First-principles data

r²SCAN+D4 gives cubic GaSb (-1.5% biaxial strain parallel to (110)) an atomic volume of 27.8 A^3/atom.

mBEEF predicts that Fe2AlGe (Fm-3m) has an atomic volume of 11.1 A^3/atom.

DFT-r2SCAN gives Ba1 Pt2 Zn2 (I4/mmm) an atomic volume of 20.9 A^3/atom.

r²SCAN+D3(BJ)-ATM predicts that Br1 I1 S2 Ta1 (P$\bar{1}$) has an atomic volume of 26.8 A^3/atom.